DFT results

- AlC2GaTa4(11-20) surface (P-6m2, no. 187), 7.7 Å slab: HISS workfunction 3.86 eV
- Al2CoRu7Ti6 (C2, no. 5): PET-OMat-S (machine-learned potential) compression modulus 198 GPa
- BiGa2Sn2(1 0 0) surface (P4/mbm, no. 127), 8.6 Å slab: HSE12s (remark: doubtful: it includes the strain energy of another functional's geometry) surface energy σ 0.38 J/m2
- Sc2Bi3SbTe9 (P1), neutral Bi vacancy (site 3 of 3), 30-atom cell, from the pure elements: optB86b-vdW (remark: doubtful: it includes the strain energy of another functional's geometry) defect formation energy 2.28 eV
- FeNbTa2Zr2 (C2/m, no. 12): DFT-HSE06 (remark: doubtful: it includes the strain energy of another functional's geometry) formation enthalpy 0.11 eV atom⁻¹
- fluorite-type AuIn2, Ti_In, 1 out of 16: r²SCAN+rVV10 N(E) within ~0.4 eV of EF 0.374 states/eV per atom
- Ba2Rh(11-20) surface (P-3m1, no. 164), 4.4 Å slab: DFT-r2SCAN average nearest-neighbor distance 2.841 Å, film thickness measured between the outermost atomic centers 3.968 Å, closest atom–atom distance 2.709 Å
- IrPSb(0 1 0) surface (P21/c, no. 14), 6.2 Å slab: sX-LDA E_vac − E_VBM 5.35 eV